First-principles data

compound & space group & method & enthalpy of formation [eV atom⁻¹] \\
\hline
ordered Mg₂.₅Zn₀.₅In & I4/mmm, tetragonal & r2SCAN meta-GGA & -0.06 \\
CaFeB & P4/nmm, tetragonal & r²SCAN+rVV10 & -0.14 \\
Hf4AlGe & I422 & r2SCAN meta-GGA & -0.54 \\
Ti₄IrZn₃ & P4/mmm, tetragonal & r2SCAN meta-GGA & -0.41 \\
NiPdPt₂ & P4/mmm, tetragonal & r2SCAN meta-GGA & -0.06 \\
Y₂IrB₁₀ & Pbam, orthorhombic & r2SCAN meta-GGA & -0.60 \\
Nb₄VGe₃ & I4/mcm, tetragonal & r2SCAN meta-GGA & -0.55 \\
RbCoCr₂O₈ & P1̄, triclinic & r²SCAN+U & -1.65 \\
Cs₂ThU₃O₁₂ & R3̄m, rhombohedral & r2SCAN meta-GGA & -3.26 \\
TiCoBeGa & F4̄3m, cubic & r2SCAN meta-GGA & -0.35 \\
Ca₂YAu & P4mm, tetragonal & r2SCAN meta-GGA & -0.43 \\
RbCa2Br5 & Immm & r²SCAN+rVV10 & -2.22 \\
La₃Ni₃Al & Cmcm, orthorhombic & r2SCAN meta-GGA & -0.36 \\
Ba₃Pd₂As₄ & C2/m, monoclinic & r²SCAN+rVV10 & -1.08 \\
K3Pu(BO3)2 & C2/m & r2SCAN meta-GGA & -2.58 \\
Sr3VN3 & Cmcm & r2SCAN meta-GGA & -1.10 \\